{"formula": "amorphous indium zinc oxide with an atomic In:Zn ratio of 1:2", "case": "Zn atom (bonded to 4 O; 2.90 Å from the defect) at an O vacancy (charge +2; the missing O was bonded to 1 In and 3 Zn; nearest metals Zn at 1.9 Å, Zn at 2.3 Å, In at 2.3 Å, Zn at 2.6 Å and Zn at 2.9 Å)", "xc": "DFT-r2SCAN", "remark": "not checked against measurements; a learned potential made the glass; without the cell's charged background, about 0.2 eV higher per unit of positive charge; with the core hole its sign may differ", "Zn 1s BE shift (initial state only) vs. mean Zn BE of the defect-free film [eV]": -0.03, "Zn 1s binding energy shift in the initial-state approximation, relative to the same atom without the defect [eV]": 0.04}
{"formula": "amorphous In-Ga-Zn oxide (In:Ga:Zn = 2:1:3)", "case": "Zn atom (bonded to 5 O; 3.37 Å from the defect) at an O vacancy holding one H (charge +1; as H on metal; the missing O was bonded to 1 In, 1 Ga and 2 Zn; nearest metals Zn at 1.8 Å, Zn at 1.9 Å, In at 2.2 Å, Ga at 2.3 Å and Zn at 3.4 Å)", "xc": "DFT-r2SCAN", "remark": "not checked against measurements; a learned potential made the glass; without the cell's charged background, about 0.2 eV higher per unit of positive charge; with the core hole its sign may differ", "Zn 1s BE shift (initial state only) vs. mean Zn BE of the defect-free film [eV]": -0.19, "Zn 1s binding energy shift in the initial-state approximation, relative to the same atom without the defect [eV]": 0.09}
{"formula": "amorphous indium zinc oxide with an atomic In:Zn ratio of 1:3", "case": "Zn atom (with a share of the trapped electrons; neighbours O at 1.92, 1.95 and 2.33 Å; nearest metal In at 2.51 Å; 2.68 Å from the defect) at interstitial H (charge -1; as a hydroxyl; nearest metals Zn at 2.5 Å, Zn at 2.6 Å, Zn at 2.7 Å, Zn at 2.7 Å and In at 2.9 Å)", "xc": "DFT-r2SCAN", "remark": "not checked against measurements; a learned potential made the glass; it may ionize in a larger cell; metals trap two of the electrons, and in HSE06 such forms are almost never as stable as charge +1; includes a lasting rearrangement of the glass; without the cell's charged background, about 0.2 eV higher per unit of positive charge; with the core hole its sign may differ", "Zn 1s BE shift (initial state only) vs. mean Zn BE of the defect-free film [eV]": 0.84, "Zn 1s binding energy shift in the initial-state approximation, relative to the same atom without the defect [eV]": 0.55}
{"formula": "amorphous In-Ga-Zn-O (In:Ga:Zn = 1:3:6)", "case": "Zn atom (bonded to 4 O; 3.66 Å from the defect) at an O vacancy holding two H (charge 0; as two H on metals; the missing O was bonded to 2 Ga and 1 Zn; nearest metals Ga at 1.8 Å, Ga at 1.9 Å, Zn at 2.5 Å, Ga at 2.6 Å and Zn at 3.2 Å)", "xc": "DFT-r2SCAN", "remark": "not checked against measurements; a learned potential made the glass; with the core hole its sign may differ", "Zn 1s BE shift (initial state only) vs. mean Zn BE of the defect-free film [eV]": -0.31, "Zn 1s binding energy shift in the initial-state approximation, relative to the same atom without the defect [eV]": -0.01}